Computed values

Compound; Case; Method; Remark; Result
vacuum-separated ZrO₂ (101) slab containing 5 cation planes and constructed from the tetragonal structure (space group P42/nmc); indexing cell 3.6 Å × 3.6 Å × 5.2 Å, H₂O uptake of 4 per 45 Å² per side; r²SCAN+rVV10; not checked against measurements; "layer-averaged bond length for cation layer 1 (layer 1 outermost, both faces averaged) 2.131 Å; layer-averaged bond length for cation layer 2 (layer 1 outermost, both faces averaged) 2.152 Å; layer-averaged bond length for cation layer 3 (layer 1 outermost, both faces averaged) 2.152 Å"
vacuum-separated HfO₂ (101) slab containing 8 cation planes and constructed from the tetragonal structure (space group P42/nmc); Miller indices refer to a 3.6 × 3.6 × 5.2 Å cell, 4 O per 45 Å² cell on each surface replaced by 2 F each; r²SCAN+rVV10; "not checked against measurements; it may have no barrier to the lower form; only metastable"; "average bond length d_avg in cation layer 1 counted from the side where the vacuum level is higher 2.102 Å; average bond length d_avg in cation layer 2 counted from the side where the vacuum level is higher 2.118 Å; average bond length d_avg in cation layer 3 counted from the side where the vacuum level is higher 2.138 Å; average bond length d_avg in cation layer 4 counted from the side where the vacuum level is higher 2.141 Å; average bond length d_avg in cation layer 5 counted from the side where the vacuum level is higher 2.140 Å; average bond length d_avg in cation layer 6 counted from the side where the vacuum level is higher 2.135 Å"
a free-standing (001) film of 6 cation layers cut from tetragonal (P42/nmc) Hf0.5Zr0.5O2; indexed on a 3.6 × 3.6 × 5.2 Å cell, Hf and Zr in alternate planes, with 2 × (O replaced by 2 F) on each face per 26 Å² cell; r²SCAN+rVV10; "not checked against measurements; the film left that phase as it relaxed, and what it became depends on the search"; "layer-averaged bond length for cation layer 1 (layer 1 outermost, both faces averaged) 2.148 Å; layer-averaged bond length for cation layer 2 (layer 1 outermost, both faces averaged) 2.142 Å; layer-averaged bond length for cation layer 3 (layer 1 outermost, both faces averaged) 2.159 Å"